Simulation summary

According to r2SCAN meta-GGA, Sr6InAl (space group I4/mmm, no. 139) has a DOS(EF) of 0.42 per eV per atom and a γ_band of 7.84 mJ/(mol K²).

At the r2SCAN+rVV10 level, Ba5AuAs (space group P2_1/m, no. 11) shows a DOS(EF) of 0.52 per eV per atom and a γ_band of 8.54 mJ/(mol K²).

At the r2SCAN+rVV10 level, Ba4PN (space group P2/m) shows a DOS(EF) of 0.06 per eV per atom and a γ_band of 0.90 mJ/(mol K²).

According to r2SCAN+rVV10, lanthanum monoxide (LaO) (space group Fddd, no. 70) has a DOS(EF) of 0.07 per eV per atom and a γ_band of 0.32 mJ/(mol K²).

According to r2SCAN meta-GGA, La3NiSi2 (space group Pnma) has a DOS(EF) of 0.30 per eV per atom and a γ_band of 4.26 mJ/(mol K²).

According to r2SCAN meta-GGA, Fe7GaAl4 (space group P-3m1, no. 164) has a DOS(EF) of 0.47 per eV per atom and a γ_band of 13.3 mJ/(mol K²).

At the r2SCAN+rVV10 level, Ba2Zn2I (space group R-3m, no. 166) shows a DOS(EF) of 0.64 per eV per atom and a γ_band of 7.60 mJ/(mol K²).

According to r2SCAN meta-GGA, VPd5Cu2 (space group I4/mmm, no. 139) has a DOS(EF) of 0.60 per eV per atom and a γ_band of 11.36 mJ/(mol K²).

According to r2SCAN meta-GGA, BaSr3Ag2 (space group C2/m, no. 12) has a DOS(EF) of 0.71 per eV per atom and a γ_band of 10.02 mJ/(mol K²).

According to r2SCAN meta-GGA, Sr3CaZn2 (space group P4mm, no. 99) has a DOS(EF) of 0.50 per eV per atom and a γ_band of 7.08 mJ/(mol K²).

According to r2SCAN meta-GGA, La7Pd2Zn (space group P4/mbm, no. 127) has a DOS(EF) of 0.95 per eV per atom and a γ_band of 22.4 mJ/(mol K²).

At the r2SCAN+rVV10 level, BaSrAu (space group I4mm, no. 107) shows a DOS(EF) of 0.72 per eV per atom and a γ_band of 5.10 mJ/(mol K²).

At the r2SCAN meta-GGA level, Er2Co7B3 (space group P6/mmm, no. 191) shows a DOS(EF) of 0.38 per eV per atom and a γ_band of 10.8 mJ/(mol K²).

At the DFT (PBEsol) level, Fe5Ge (space group P-3m1, no. 164) shows a majority-spin electronic density of states N_↑(EF) of 0.35 per eV per atom, a λ (majority spin) of 0.20 and a transport EPC parameter in the majority spin channel of 0.21.

According to r2SCAN+rVV10, La2Zn2I (space group R-3m, no. 166) has a DOS(EF) of 0.30 per eV per atom and a γ_band of 3.60 mJ/(mol K²).

According to r2SCAN+rVV10, Ba2Rh (space group P63mc) has a DOS(EF) of 0.47 per eV per atom and a γ_band of 3.33 mJ/(mol K²).

According to r2SCAN meta-GGA, Ca4AgZn (space group P4/mmm) has a DOS(EF) of 0.58 per eV per atom and a γ_band of 8.16 mJ/(mol K²).

At the r2SCAN meta-GGA level, NdMnSi (space group P4/nmm, no. 129) shows a DOS(EF) of 0.18 per eV per atom, a γ_band of 1.29 mJ/(mol K²) and a total mag. moment w/o 4f contribution of 0.00 μB per formula unit.

According to r2SCAN meta-GGA, Sr8AgIn2 (space group C2/m, no. 12) has a DOS(EF) of 0.52 per eV per atom and a γ_band of 13.4 mJ/(mol K²).

In experiments on CeSb (NaCl type, Fm-3m), the Sommerfeld coefficient is 20 mJ/(mol K²). At the r2SCAN+rVV10 level, CeSb (space group P4/mmm) shows a DOS(EF) of 0.70 per eV per atom and a γ_band of 3.30 mJ/(mol K²).

According to r2SCAN meta-GGA, BaSrAg (space group C2/m, no. 12) has a DOS(EF) of 0.83 per eV per atom and a γ_band of 5.85 mJ/(mol K²).